First-principles data

r²SCAN+rVV10 predicts that a short-circuited Mo(110)/wurtzite Al0.67Sc0.33N(0001)/Mo(110) capacitor (8 cation planes thick, ordered alloy with zigzag chains of the rarer cation, bcc Mo strained to fit the film, abrupt single-domain model, with Pt in place of the metal of the electrode's first plane at its top interface, polarized toward the top interface, at the interface that the polarization points away from) (remark: not checked against measurements; an electrode reconstructed) has a surface density of contacts between the film's Sc and the electrode's Mo of 14.5 per nm², a d_min(Sc_film–Mo_electrode) of 2.75 angstrom and an average length of interfacial contacts between Sc atoms of the film and Mo atoms of the electrode of 3.24 angstrom.